Calculated properties

1. single W adatom on the Mo(110) surface whose outermost layer is one-quarter In: r2SCAN+rVV10 (remark: the added element's arrangement is assumed) nearest Mo neighbor distance in the transition-state geometry of the most favorable hop 2.20 Å, zTS − z_top(clean) for the lowest-barrier hop 1.38 Å, QTAIM (Bader) charge at the saddle point of the lowest-barrier hop -0.06 e, magnitude of the adatom's Hirshfeld magnetic moment (spin only) at the easiest hop's transition state 1.84 μB